DFT results

GaAl4PAs4 (space group R3m), on the lattice of InAl4PAs4
functional: DFT (LDA)
hole mass (harmonic mean over directions): 0.195 m_e

Cs2HfBr5I (space group I4mm)
functional: DFT-PBEsol
hole mass (harmonic mean over directions): 0.826 m_e